| compound | case | theory | carbon–chlorine distance [Å] | carbon–iodine distance [Å] | Cl–C–I interatomic angle [°] |
|---|---|---|---|---|---|
| gaseous CClI⁻ | doublet, anion of: chloroiodomethylene | ωB97X-D3(BJ) | 1.823 | 2.267 | 105 |